Computed values

At the RPBE level, PtVSSe3 (P3m1, trigonal) (remark: doubtful: it includes the strain energy of another functional's geometry) shows a heat of formation of -0.39 eV/atom.